Q: What does rSCAN give for V$_2$BiLuO$_8$ (I$\bar{4}$, no. 82) (remark: doubtful: it includes the strain energy of another functional's geometry)?
A: The enthalpy of mixing ΔH$_{mix}$ from the I41/a end members BiVO$_4$ and LuVO$_4$ is 7.531 meV atom⁻¹.